Computed values

Task: estimate the r2SCAN+rVV10 result for 3R-WSe2 (R3m).
Answer: C11 203 GPa, C12 43.0 GPa, C13 13.3 GPa, C33 44.3 GPa, C44 14.7 GPa and C14 3.6 GPa